Relaxed structures from a DFT study of these cases:
- an O vacancy with added H near the interface of amorphous HfO2 on amorphous SiO2
- an O vacancy near the interface of amorphous HfO2 on amorphous SiO2

They can include metastable forms and reference structures, such as a clean host or a free molecule. Learned potentials proposed many of the starting structures, and made any amorphous part.

A periodic cell (HHf40O149Si35, net moment 1 μB), relaxed in r2SCAN:
225
Lattice="11 0 0 0 11 0 0 0 24.3671" pbc="T T T"
O 7.031 3.643 0.087
Si 8.032 2.347 0.175
Hf 8.029 7.351 0.156
Hf 3.253 10.711 0.283
O 0.793 8.594 0.507
O 1.166 3.274 0.582
O 7.087 1.196 0.904
Hf 4.33 7.569 0.956
O 9.339 2.798 1.07
Hf 10.592 4.662 1.148
O 1.522 0.229 1.347
O 8.711 5.73 1.334
O 6.246 8.029 1.291
Hf 10.784 10.196 1.263
O 9.047 8.663 1.475
Hf 7.339 10.08 1.546
O 3.948 0.836 1.888
O 3.41 9.249 1.907
O 9.145 0.16 2.018
Hf 2.234 2.127 2.082
O 0.577 5.955 2.345
O 4.204 3.288 2.399
O 3.4 6.689 2.507
Hf 5.685 1.904 2.64
O 7.417 2.927 2.923
O 5.858 10.793 2.907
Hf 7.812 4.916 3.023
O 0.226 9.101 3.016
O 0.302 1.752 3.055
Hf 9.321 1.921 3.125
O 9.806 4.173 3.224
Hf 1.656 7.633 3.299
O 1.849 3.732 3.365
O 7.663 9.27 3.41
O 5.866 5.425 3.454
Hf 3.694 10.472 3.532
Hf 3.822 4.919 3.568
Hf 9.395 8.294 3.595
O 2.594 1.084 3.969
O 8.233 6.652 4.038
O 8.277 0.633 4.425
Hf 0.355 5.061 4.367
O 2.755 8.813 4.516
O 5.453 1.711 4.613
O 10.934 7.118 4.591
O 2.207 6.043 4.66
Hf 6.686 10.241 4.878
Hf 1.156 2.064 5.037
O 10.007 2.412 5.217
O 4.693 10.264 5.218
O 3.941 3.948 5.333
O 7.546 4.434 5.264
Hf 6.565 6.342 5.377
O 6.155 8.3 5.36
O 9.332 8.981 5.527
O 0.33 0.244 5.674
O 4.562 6.358 5.704
O 1.298 3.946 5.811
O 10.109 5.294 6.06
Hf 9.271 0.387 6.164
Hf 4.162 8.438 6.16
Hf 4.522 2.245 6.308
Hf 8.91 3.677 6.457
O 2.508 1.71 6.633
Hf 2.818 5.248 6.621
Hf 9.892 7.263 6.586
O 7.377 10.648 6.759
O 7.864 6.694 6.968
O 8.419 1.865 7.2
O 0.628 8.143 7.246
O 2.941 9.873 7.187
Hf 0.999 10.136 7.17
O 4.967 0.638 7.505
O 6.007 2.927 7.59
O 3.2 7.091 7.594
O 9.974 10.391 7.825
O 5.124 8.814 7.913
O 0.093 2.954 8.033
O 3.474 3.771 7.969
O 1.256 5.547 7.983
Hf 6.838 0.993 8.271
O 8.832 4.311 8.388
Hf 1.903 2.265 8.54
O 5.625 5.777 8.56
H 6.841 8.442 8.613
O 9.812 6.694 8.743
O 1.181 0.346 8.766
Hf 4.019 10.482 8.92
Hf 7.771 5.985 8.966
Hf 1.617 7.374 9.009
Hf 10.812 4.604 9.116
Hf 5.188 3.894 9.252
Hf 4.678 7.442 9.321
O 6.939 7.916 9.438
O 3.506 1.45 9.534
O 3.055 8.771 9.576
O 6.074 10.514 9.595
O 8.47 1.043 9.691
O 0.333 8.841 9.847
Hf 10.228 10.661 9.807
O 6.034 2.177 10.122
O 3.199 6.261 10.11
O 7.004 4.523 10.207
O 1.411 3.531 10.285
O 0.679 6.068 10.477
Hf 8.039 2.814 10.662
O 8.968 9.26 10.681
O 9.852 3.706 10.839
Hf 10.125 7.472 10.87
O 4.021 3.821 10.99
O 10.876 0.935 11.119
Hf 7.021 9.49 11.06
O 5.087 8.37 11.201
O 3.948 10.7 11.301
Hf 4.217 1.784 11.463
Hf 2.455 5.1 11.53
Hf 0.275 2.653 11.885
Si 4.166 9.35 12.162
O 7.324 10.998 12.211
O 2.389 2.003 12.358
O 0.276 7.602 12.487
O 7.923 2.483 12.559
O 7.225 8.223 12.884
O 2.887 8.722 12.916
O 5.452 1.687 12.983
O 0.961 4.388 13.027
Si 7.006 1.272 13.147
O 3.394 5.92 13.081
Si 8.464 7.061 13.066
O 5.217 9.712 13.375
Si 1.854 1.472 13.841
O 0.32 1.915 13.765
O 7.712 5.849 13.917
O 2.055 10.905 13.933
Si 10.985 7.577 14.068
Si 6.183 8.634 14.112
O 9.39 7.792 14.255
Si 2.264 9.368 14.286
O 9.645 4.207 14.377
Si 4.293 6.046 14.406
O 5.362 7.29 14.401
Si 0.229 4.614 14.51
O 5.011 4.599 14.605
O 7.421 0.927 14.661
O 0.419 6.191 14.777
O 0.873 8.736 14.754
O 2.796 2.189 14.914
Si 8.331 4.885 15.066
O 7.061 9.361 15.261
O 3.311 9.245 15.511
O 7.208 3.859 15.671
O 3.516 6.316 15.821
Si 7.698 10.8 15.763
O 0.729 3.891 15.87
Si 5.602 3.887 15.942
O 4.995 2.405 16.235
O 9.264 10.853 16.208
O 8.864 5.738 16.341
Si 3.443 1.97 16.376
O 0.361 1.397 16.82
O 3.173 0.469 16.875
Si 3.388 9.887 16.99
O 6.923 0.188 17.117
Si 0.95 2.906 17.13
O 5.063 4.739 17.232
Si 4.282 6.171 17.248
Si 10.065 0.602 17.415
O 2.553 2.874 17.387
O 5.5 7.215 17.477
O 4.839 9.717 17.602
Si 8.944 5.736 17.944
O 2.412 9.081 17.992
O 9.203 1.729 18.223
Si 6.183 10.29 18.211
O 3.209 6.512 18.413
O 10.292 6.469 18.445
O 0.235 3.378 18.51
O 8.78 4.249 18.529
O 7.752 6.523 18.623
O 10.436 10.514 18.563
Si 6.492 7.457 18.73
O 7.023 8.983 18.66
Si 9.721 3.053 19.011
Si 2.629 7.889 19.079
O 5.938 0.202 19.508
O 1.228 7.568 19.74
Si 10.685 7.181 19.84
Si 9.912 10.158 20.059
O 5.822 7.075 20.151
O 9.867 8.548 20.173
O 3.613 8.408 20.278
O 8.444 10.76 20.371
O 9.632 2.905 20.635
Si 7.025 0.472 20.663
O 7.191 2.064 20.787
O 10.446 6.139 21.07
O 10.932 10.838 21.134
Si 4.671 7.554 21.172
Si 8.334 2.853 21.609
O 3.871 6.288 21.788
O 7.766 4.311 22.009
O 6.392 10.928 22.033
O 5.405 8.477 22.306
O 1.016 7.5 22.538
Si 0.416 0.275 22.605
O 0.959 1.823 22.616
Si 10.646 6.567 22.625
O 5.175 4.212 22.7
O 2.573 4.074 22.808
Si 3.844 5.118 22.928
O 8.569 2.055 23.023
Si 6.119 9.734 23.048
O 1.729 10.242 22.968
O 9.402 7.431 23.142
Si 6.666 4.609 23.175
Si 1.921 2.775 23.539
Si 1.61 8.614 23.504
O 6.743 6.14 23.611
O 10.815 5.345 23.682
O 10.4 10.923 23.782
O 3.187 8.553 23.871
O 7.482 9.347 23.853
O 3.024 1.766 24.177
O 5.191 10.297 24.259
O 3.912 5.87 24.353

A periodic cell (HHf40O149Si35, net moment 1 μB), relaxed in r2SCAN:
225
Lattice="11 0 0 0 11 0 0 0 24.3671" pbc="T T T"
O 7.037 3.645 0.085
Hf 8.036 7.346 0.15
Si 8.034 2.346 0.171
Hf 3.262 10.708 0.28
O 0.8 8.592 0.497
O 1.177 3.27 0.58
O 7.085 1.197 0.895
Hf 4.335 7.565 0.949
O 9.342 2.795 1.064
Hf 10.602 4.658 1.144
O 1.531 0.224 1.338
O 8.719 5.726 1.33
O 6.252 8.022 1.275
Hf 10.789 10.193 1.254
O 9.059 8.658 1.457
Hf 7.341 10.08 1.526
O 3.95 0.831 1.889
O 3.415 9.244 1.903
O 9.144 0.156 1.996
Hf 2.236 2.12 2.081
O 0.582 5.948 2.34
O 4.196 3.287 2.402
O 3.408 6.683 2.503
Hf 5.682 1.902 2.642
O 7.417 2.92 2.918
O 5.863 10.789 2.9
O 0.299 1.73 3.043
Hf 7.825 4.907 3.018
O 0.23 9.098 3.005
Hf 9.321 1.915 3.11
O 9.813 4.165 3.219
Hf 1.663 7.634 3.297
O 1.831 3.707 3.38
O 5.876 5.403 3.449
O 7.662 9.245 3.376
Hf 3.695 10.462 3.534
Hf 3.837 4.925 3.574
Hf 9.4 8.281 3.575
O 2.6 1.077 3.975
O 8.238 6.639 4.036
O 8.278 0.62 4.394
Hf 0.352 5.064 4.369
O 2.755 8.81 4.515
O 5.437 1.71 4.609
O 2.205 6.031 4.647
O 10.94 7.123 4.581
Hf 6.693 10.202 4.848
Hf 1.155 2.073 5.02
O 10.009 2.409 5.214
O 4.704 10.246 5.211
O 3.929 3.931 5.334
O 7.563 4.417 5.272
O 6.165 8.273 5.345
Hf 6.569 6.316 5.376
O 9.317 8.988 5.5
O 0.328 0.241 5.657
O 4.555 6.339 5.654
O 1.288 3.945 5.82
Hf 9.271 0.395 6.126
O 10.118 5.313 6.069
Hf 4.18 8.419 6.173
Hf 4.493 2.221 6.3
Hf 8.933 3.684 6.478
O 2.474 1.697 6.646
Hf 2.823 5.253 6.603
Hf 9.887 7.29 6.583
O 7.378 10.64 6.715
O 7.867 6.662 6.957
O 8.402 1.864 7.17
O 0.628 8.171 7.234
O 2.933 9.854 7.213
Hf 1.001 10.158 7.167
O 4.935 0.603 7.48
O 3.187 7.091 7.536
O 5.974 2.882 7.599
O 9.959 10.397 7.802
O 5.141 8.77 7.916
O 3.445 3.771 7.973
O 1.242 5.586 7.954
O 0.085 2.997 8.073
Hf 6.816 0.928 8.197
O 8.874 4.308 8.421
Hf 1.892 2.286 8.548
O 5.64 5.743 8.459
O 9.785 6.778 8.718
O 1.136 0.376 8.781
Hf 7.745 6.028 8.948
Hf 4.028 10.457 8.931
Hf 1.691 7.426 8.983
Hf 10.837 4.707 9.079
Hf 5.184 3.9 9.232
Hf 4.829 7.445 9.365
O 3.485 1.433 9.532
O 8.401 0.989 9.615
O 3.129 8.744 9.601
O 6.053 10.481 9.565
O 6.92 7.614 9.836
O 0.397 8.902 9.827
Hf 10.228 10.692 9.758
O 3.291 6.238 10.069
O 6.009 2.156 10.159
O 7.01 4.469 10.154
O 1.353 3.573 10.318
O 0.751 6.133 10.442
Hf 7.974 2.712 10.602
O 9.008 9.277 10.637
Hf 10.173 7.532 10.861
O 10.631 1.155 11.02
O 4.002 3.809 10.975
O 9.764 3.897 11.05
Hf 7.025 9.401 10.971
O 5.065 8.42 11.271
O 3.914 10.724 11.347
Hf 4.223 1.78 11.457
H 9.465 4.744 11.464
Hf 2.487 5.138 11.488
Hf 0.313 2.673 11.967
Si 4.162 9.389 12.225
O 7.239 10.931 12.173
O 2.361 1.993 12.359
O 7.893 2.415 12.501
O 0.289 7.593 12.497
O 7.223 8.23 12.881
O 5.431 1.674 12.997
O 2.877 8.725 12.951
Si 6.977 1.206 13.115
O 0.945 4.417 13.057
O 3.404 5.921 13.067
Si 8.461 7.077 13.052
O 5.175 9.73 13.476
O 0.341 1.863 13.789
Si 1.89 1.466 13.868
O 7.723 5.849 13.898
O 2.131 10.912 13.987
Si 10.984 7.598 14.078
Si 6.187 8.637 14.115
O 9.388 7.799 14.242
Si 2.271 9.362 14.326
O 9.655 4.227 14.386
Si 4.304 6.046 14.393
O 5.381 7.278 14.396
Si 0.235 4.654 14.543
O 7.439 0.893 14.624
O 5.016 4.596 14.598
O 0.422 6.228 14.817
O 0.844 8.781 14.754
O 2.815 2.231 14.918
Si 8.33 4.903 15.067
O 7.084 9.335 15.271
O 3.283 9.201 15.572
O 7.215 3.872 15.671
O 3.521 6.316 15.806
Si 7.7 10.787 15.751
O 0.731 3.901 15.886
Si 5.608 3.899 15.941
O 5.01 2.416 16.246
O 9.261 10.856 16.215
O 8.855 5.763 16.339
Si 3.459 1.984 16.382
O 0.364 1.401 16.822
O 3.193 0.476 16.855
Si 3.379 9.895 17.024
O 6.896 0.195 17.085
Si 0.955 2.907 17.141
O 5.064 4.755 17.226
Si 4.297 6.196 17.23
Si 10.067 0.603 17.417
O 2.558 2.873 17.396
O 5.533 7.223 17.441
O 4.824 9.71 17.649
Si 8.943 5.743 17.943
O 2.387 9.131 18.044
O 9.205 1.729 18.227
Si 6.189 10.296 18.2
O 10.294 6.47 18.442
O 3.235 6.562 18.396
O 0.241 3.376 18.52
O 8.786 4.247 18.511
O 7.755 6.52 18.64
O 7.05 8.994 18.626
O 10.44 10.514 18.56
Si 6.505 7.472 18.71
Si 9.723 3.055 19.011
Si 2.628 7.912 19.094
O 5.96 0.206 19.498
O 1.236 7.539 19.741
Si 10.689 7.173 19.84
O 5.812 7.112 20.125
Si 9.923 10.156 20.059
O 9.882 8.546 20.172
O 3.597 8.423 20.307
O 8.456 10.756 20.379
O 9.635 2.913 20.634
Si 7.036 0.471 20.662
O 7.199 2.063 20.786
O 10.446 6.131 21.068
O 10.948 10.839 21.125
Si 4.673 7.561 21.17
Si 8.338 2.854 21.608
O 3.887 6.279 21.775
O 7.769 4.312 22.005
O 6.39 10.924 22.024
O 5.413 8.469 22.309
O 1.022 7.497 22.531
Si 0.428 0.274 22.599
O 0.969 1.823 22.611
Si 10.653 6.563 22.622
O 5.18 4.205 22.697
O 2.58 4.072 22.801
Si 3.851 5.114 22.919
O 8.573 2.054 23.02
Si 6.125 9.731 23.044
O 1.74 10.241 22.961
O 9.408 7.426 23.135
Si 6.67 4.607 23.171
Si 1.932 2.772 23.535
Si 1.619 8.613 23.496
O 6.746 6.138 23.604
O 10.824 5.342 23.679
O 7.494 9.346 23.842
O 10.409 10.921 23.772
O 3.195 8.552 23.864
O 3.035 1.762 24.171
O 3.915 5.869 24.343
O 5.205 10.292 24.262

A periodic cell (HHf40O149Si35, charge -1), relaxed in r2SCAN:
225
Lattice="11 0 0 0 11 0 0 0 24.3671" pbc="T T T"
O 7.043 3.654 0.074
Si 8.037 2.354 0.176
Hf 8.034 7.354 0.176
Hf 3.273 10.724 0.275
O 0.798 8.613 0.505
O 1.188 3.276 0.576
O 7.082 1.205 0.88
Hf 4.329 7.569 0.962
O 9.345 2.797 1.066
Hf 10.596 4.653 1.154
O 1.538 0.24 1.315
O 8.717 5.732 1.34
O 6.246 8.027 1.273
Hf 10.792 10.22 1.275
O 9.054 8.672 1.465
Hf 7.338 10.098 1.536
O 3.95 0.852 1.881
O 3.443 9.268 1.883
O 9.129 0.164 1.998
Hf 2.228 2.127 2.095
O 0.596 5.931 2.327
O 4.172 3.308 2.434
O 3.396 6.696 2.508
Hf 5.667 1.923 2.655
O 7.41 2.928 2.906
O 5.861 10.81 2.899
O 0.281 1.695 3.025
Hf 7.821 4.915 3.046
O 0.227 9.114 3.006
Hf 9.314 1.92 3.131
O 9.81 4.164 3.214
Hf 1.635 7.624 3.307
O 1.778 3.674 3.408
O 5.873 5.411 3.441
O 7.646 9.261 3.38
Hf 3.698 10.468 3.529
Hf 3.858 4.96 3.622
Hf 9.389 8.303 3.589
O 2.584 1.067 3.958
O 8.226 6.661 4.041
O 8.271 0.63 4.407
Hf 0.348 5.053 4.378
O 10.929 7.12 4.546
O 2.751 8.815 4.487
O 5.429 1.721 4.609
O 2.193 6.029 4.659
Hf 6.685 10.216 4.87
Hf 1.149 2.071 5.023
O 10.01 2.419 5.207
O 4.695 10.252 5.208
O 3.901 3.92 5.342
O 7.571 4.426 5.256
O 6.146 8.281 5.334
Hf 6.581 6.334 5.412
O 9.315 9.014 5.492
O 0.312 0.237 5.636
O 4.551 6.323 5.629
O 1.27 3.943 5.843
O 10.104 5.314 6.046
Hf 9.263 0.38 6.151
Hf 4.159 8.407 6.158
Hf 4.495 2.224 6.317
Hf 8.928 3.68 6.487
O 2.472 1.685 6.619
Hf 2.788 5.222 6.647
Hf 9.861 7.276 6.589
O 7.367 10.649 6.734
O 7.856 6.702 6.958
Hf 0.99 10.125 7.126
O 8.413 1.858 7.194
O 0.654 8.137 7.19
O 2.934 9.86 7.165
O 4.952 0.615 7.491
O 3.165 7.074 7.529
O 6.001 2.894 7.57
O 9.967 10.358 7.79
O 5.108 8.767 7.894
O 3.454 3.72 7.958
O 1.248 5.511 8.041
O 0.055 2.955 8.084
Hf 6.824 0.958 8.259
O 8.846 4.33 8.391
Hf 1.869 2.259 8.527
O 5.579 5.732 8.467
O 9.819 6.828 8.639
O 1.146 0.335 8.729
Hf 3.998 10.439 8.892
Hf 7.796 6.046 9.019
Hf 1.641 7.377 8.978
Hf 5.206 3.89 9.216
Hf 10.759 4.622 9.199
Hf 4.785 7.42 9.335
O 3.455 1.39 9.53
O 3.085 8.736 9.574
O 6.03 10.471 9.567
O 8.465 1.009 9.677
O 6.832 7.65 9.776
O 0.377 8.834 9.827
Hf 10.248 10.623 9.776
O 6.014 2.124 10.098
O 3.23 6.237 10.093
O 6.98 4.473 10.164
O 1.425 3.511 10.306
O 0.689 6.107 10.535
Hf 8.031 2.788 10.629
O 8.97 9.217 10.604
Hf 10.042 7.415 10.746
O 9.88 3.556 10.858
Hf 6.992 9.369 10.941
O 4.04 3.79 10.97
O 10.935 0.819 11.155
O 5.016 8.376 11.291
Hf 4.244 1.752 11.424
O 3.897 10.7 11.37
Hf 2.488 5.051 11.47
Hf 0.312 2.562 11.873
Si 4.15 9.37 12.231
O 7.223 10.875 12.188
H 1.23 8.172 12.33
O 2.426 1.971 12.388
O 7.907 2.382 12.512
O 0.329 7.847 12.522
O 7.235 8.195 12.866
O 5.438 1.648 12.983
O 0.966 4.351 13.001
Si 8.501 7.062 13.024
O 2.822 8.757 12.991
Si 6.981 1.177 13.093
O 3.374 5.917 13.057
O 5.15 9.68 13.498
O 0.352 1.91 13.796
Si 1.892 1.494 13.876
O 7.767 5.865 13.919
Si 6.199 8.597 14.096
O 2.07 10.928 14.085
Si 10.984 7.628 14.152
O 9.408 7.845 14.239
O 9.649 4.169 14.375
Si 4.286 6.03 14.37
O 5.387 7.24 14.385
Si 2.296 9.399 14.416
Si 0.232 4.581 14.46
O 7.433 0.871 14.615
O 4.993 4.58 14.594
O 0.41 6.182 14.679
O 2.823 2.235 14.945
O 0.908 8.725 14.872
Si 8.354 4.881 15.058
O 7.086 9.304 15.261
O 3.342 9.241 15.626
O 7.209 3.888 15.677
Si 7.68 10.767 15.737
O 3.499 6.327 15.781
O 0.743 3.926 15.856
Si 5.604 3.915 15.943
O 9.235 10.846 16.239
O 5.004 2.442 16.293
O 8.92 5.719 16.333
Si 3.452 2.009 16.411
O 0.338 1.425 16.811
O 3.192 0.506 16.913
O 6.844 0.181 17.052
Si 0.935 2.934 17.115
Si 3.375 9.928 17.088
O 5.069 4.802 17.215
Si 4.281 6.231 17.203
Si 10.05 0.62 17.416
O 2.533 2.899 17.41
O 5.496 7.284 17.412
O 4.783 9.735 17.782
Si 8.933 5.74 17.937
O 2.346 9.144 18.057
O 9.184 1.746 18.225
Si 6.187 10.321 18.222
O 3.218 6.582 18.372
O 0.206 3.415 18.485
O 10.266 6.481 18.46
O 8.748 4.264 18.55
O 7.716 6.535 18.556
O 7.052 9.014 18.627
O 10.452 10.545 18.564
Si 6.481 7.499 18.677
Si 9.706 3.072 19.01
Si 2.612 7.916 19.097
O 5.999 0.26 19.501
O 1.228 7.52 19.747
Si 10.676 7.181 19.855
O 5.798 7.122 20.092
Si 9.941 10.178 20.064
O 9.889 8.568 20.169
O 3.583 8.425 20.306
O 8.478 10.783 20.382
O 9.655 2.925 20.634
Si 7.065 0.502 20.675
O 7.22 2.094 20.798
O 10.427 6.147 21.084
O 10.968 10.851 21.129
Si 4.674 7.572 21.159
Si 8.363 2.88 21.62
O 3.898 6.288 21.767
O 7.792 4.338 22.007
O 6.416 10.94 22.026
O 5.427 8.492 22.276
O 1.014 7.507 22.541
Si 0.437 0.283 22.61
O 0.973 1.833 22.613
Si 10.644 6.573 22.642
O 5.195 4.22 22.682
O 2.59 4.08 22.792
Si 3.862 5.123 22.916
O 8.593 2.073 23.024
Si 6.138 9.74 23.038
O 1.746 10.247 22.96
Si 6.682 4.625 23.17
O 9.402 7.44 23.15
Si 1.945 2.781 23.535
Si 1.618 8.621 23.507
O 6.749 6.155 23.599
O 10.816 5.342 23.681
O 7.495 9.35 23.844
O 10.412 10.928 23.775
O 3.197 8.548 23.859
O 3.057 1.769 24.143
O 5.206 10.307 24.238
O 3.922 5.874 24.337

A periodic cell (HHf40O149Si35, charge -1), relaxed in r2SCAN:
225
Lattice="11 0 0 0 11 0 0 0 24.3671" pbc="T T T"
O 7.037 3.66 0.063
Si 8.029 2.359 0.163
Hf 8.033 7.36 0.163
Hf 3.261 10.731 0.27
O 0.785 8.62 0.493
O 1.178 3.28 0.571
O 7.077 1.214 0.882
O 9.34 2.805 1.049
Hf 4.326 7.583 0.953
Hf 10.594 4.666 1.147
O 1.531 0.248 1.311
O 8.715 5.742 1.331
O 6.244 8.029 1.268
Hf 10.784 10.227 1.262
O 9.051 8.683 1.46
Hf 7.337 10.106 1.533
O 3.949 0.86 1.873
O 3.425 9.274 1.888
O 9.13 0.177 1.994
Hf 2.229 2.137 2.083
O 0.599 5.947 2.32
O 4.178 3.317 2.416
O 3.401 6.709 2.503
Hf 5.671 1.934 2.647
O 7.412 2.945 2.899
O 5.859 10.822 2.899
O 0.287 1.728 3.017
Hf 7.817 4.933 3.037
O 0.231 9.131 2.999
Hf 9.317 1.939 3.116
O 9.811 4.181 3.205
Hf 1.646 7.648 3.299
O 1.798 3.696 3.397
O 5.87 5.427 3.437
O 7.649 9.279 3.381
Hf 3.703 10.484 3.524
Hf 3.854 4.964 3.602
Hf 9.395 8.321 3.588
O 2.587 1.083 3.95
O 8.229 6.679 4.028
O 8.271 0.653 4.399
Hf 0.353 5.079 4.365
O 10.944 7.142 4.539
O 2.756 8.832 4.497
O 5.434 1.743 4.607
O 2.204 6.049 4.651
Hf 6.693 10.241 4.87
Hf 1.158 2.099 5.011
O 10.012 2.437 5.202
O 7.568 4.448 5.246
O 4.704 10.273 5.205
O 3.912 3.949 5.336
O 6.16 8.307 5.344
Hf 6.592 6.357 5.407
O 9.323 9.033 5.491
O 0.316 0.263 5.606
O 4.566 6.354 5.65
O 1.274 3.965 5.831
O 10.107 5.336 6.027
Hf 9.267 0.417 6.14
Hf 4.177 8.435 6.158
Hf 4.509 2.258 6.317
Hf 8.93 3.708 6.471
O 2.483 1.718 6.616
Hf 2.795 5.258 6.636
Hf 9.873 7.294 6.592
O 7.376 10.68 6.736
O 7.869 6.716 6.956
O 2.949 9.897 7.149
Hf 1.008 10.152 7.082
O 8.413 1.89 7.19
O 0.68 8.175 7.176
O 4.963 0.648 7.497
O 6.008 2.933 7.574
O 3.198 7.098 7.553
O 9.989 10.39 7.768
O 5.123 8.813 7.902
O 3.471 3.763 7.96
O 1.253 5.546 8.004
O 0.061 2.964 8.094
Hf 6.834 0.997 8.262
O 8.851 4.365 8.367
Hf 1.885 2.325 8.521
O 5.64 5.788 8.507
O 9.856 6.867 8.63
O 1.167 0.353 8.716
Hf 3.979 10.478 8.888
Hf 7.845 6.076 9.025
Hf 1.626 7.403 8.971
Hf 5.228 3.93 9.239
Hf 10.758 4.665 9.205
Hf 4.782 7.449 9.312
O 3.454 1.422 9.531
O 3.062 8.77 9.55
O 6.01 10.519 9.606
O 8.487 1.022 9.673
Hf 10.348 10.707 9.73
O 6.967 7.757 9.791
O 0.292 8.863 9.827
O 6.03 2.159 10.087
O 3.261 6.269 10.091
O 7.01 4.502 10.177
O 1.449 3.547 10.315
O 0.744 6.097 10.473
Hf 8.047 2.806 10.639
O 9.896 3.554 10.844
Hf 10.138 7.38 10.877
O 4.05 3.82 10.977
Hf 6.849 9.385 10.999
O 9.043 9.384 10.97
O 10.969 0.856 11.157
O 4.989 8.384 11.257
O 3.891 10.708 11.349
Hf 4.232 1.779 11.424
Hf 2.49 5.117 11.49
H 9.076 9.855 11.827
Hf 0.337 2.615 11.888
Si 4.098 9.373 12.219
O 7.377 10.871 12.23
O 2.435 1.991 12.396
O 7.928 2.405 12.522
O 0.279 7.541 12.518
O 5.476 1.603 12.932
O 7.193 8.181 12.88
O 0.949 4.379 13.034
Si 8.457 7.037 13.037
O 2.833 8.719 12.969
Si 7.027 1.181 13.101
O 3.4 5.904 13.089
O 5.181 9.694 13.421
O 0.348 1.907 13.787
Si 1.883 1.469 13.869
O 7.714 5.818 13.904
O 2.049 10.9 14.012
Si 10.959 7.545 14.088
Si 6.175 8.608 14.11
O 9.364 7.776 14.254
Si 2.217 9.355 14.34
O 9.643 4.181 14.431
Si 4.29 6.025 14.414
O 5.358 7.267 14.429
Si 0.23 4.594 14.515
O 7.424 0.899 14.641
O 5.007 4.578 14.628
O 0.395 6.17 14.82
O 0.818 8.726 14.786
O 2.823 2.184 14.947
Si 8.325 4.885 15.077
O 7.061 9.334 15.259
O 3.264 9.209 15.564
O 7.21 3.859 15.7
Si 7.686 10.779 15.748
O 3.515 6.297 15.836
O 0.752 3.872 15.875
Si 5.607 3.878 15.965
O 9.25 10.837 16.212
O 5.014 2.393 16.273
O 8.82 5.774 16.349
Si 3.463 1.96 16.407
O 0.364 1.377 16.821
O 3.21 0.458 16.908
Si 3.379 9.874 17.025
O 6.89 0.172 17.092
Si 0.959 2.887 17.131
O 5.054 4.724 17.256
Si 4.301 6.17 17.252
Si 10.062 0.587 17.407
O 2.557 2.851 17.417
O 5.55 7.183 17.457
O 4.829 9.66 17.636
Si 8.938 5.736 17.947
O 2.385 9.108 18.043
O 9.198 1.714 18.216
Si 6.183 10.266 18.198
O 3.248 6.548 18.423
O 10.293 6.461 18.444
O 0.238 3.357 18.51
O 8.787 4.234 18.497
O 7.053 8.972 18.63
O 10.436 10.503 18.556
O 7.766 6.502 18.691
Si 6.511 7.45 18.728
Si 9.72 3.041 18.998
Si 2.629 7.9 19.104
O 5.944 0.178 19.495
O 1.235 7.525 19.747
Si 10.686 7.168 19.842
O 5.806 7.109 20.14
Si 9.918 10.155 20.056
O 9.885 8.545 20.172
O 3.594 8.432 20.311
O 8.446 10.747 20.366
O 9.626 2.903 20.621
Si 7.027 0.463 20.65
O 7.191 2.056 20.762
O 10.437 6.135 21.075
O 10.934 10.851 21.122
Si 4.666 7.571 21.179
Si 8.325 2.852 21.592
O 3.872 6.295 21.778
O 7.753 4.312 21.975
O 6.388 10.93 22.019
O 5.409 8.482 22.312
O 1.012 7.511 22.533
Si 0.419 0.288 22.596
O 0.96 1.837 22.601
Si 10.644 6.576 22.628
O 5.175 4.225 22.687
O 2.573 4.088 22.794
Si 3.844 5.128 22.922
O 1.73 10.254 22.947
O 8.559 2.06 23.006
Si 6.126 9.741 23.048
O 9.401 7.443 23.138
Si 6.67 4.623 23.154
Si 1.929 2.784 23.527
Si 1.607 8.631 23.496
O 6.759 6.154 23.58
O 10.815 5.35 23.676
O 7.492 9.36 23.842
O 10.399 10.94 23.769
O 3.184 8.565 23.859
O 3.044 1.774 24.136
O 3.914 5.883 24.342
O 5.202 10.308 24.255
